DFT results

With r²SCAN+rVV10 with HSE06 band edges, we obtain for a film of C49 HfGe2(010) on anticotunnite Cs2S(100) (remark: this method failed a lab check: a barrier's change between two metals on one substrate) an electron barrier of 2.80 eV and a hole barrier of 0.42 eV.
Calculations on the MoNi3/Ge(001) metal-semiconductor junction with r²SCAN with HSE06 band edges (remark: this method failed its lab check) yield an electron barrier of 0.55 eV and a hole barrier of 0.11 eV.
With r2SCAN meta-GGA, we obtain for Ru dopant on the interfacial Ni site of the NiSi(100)/Si(111) contact (1.3×10¹⁴ atoms/cm²) (remark: an idealized interface; this method failed its lab check) an electron barrier of 0.38 eV and a hole barrier of 0.39 eV.
Calculations on WIr on AlGaN2(000-1) with r²SCAN with HSE06 band edges (remark: this method failed its lab check) yield an electron barrier of 1.88 eV and a hole barrier of 2.30 eV.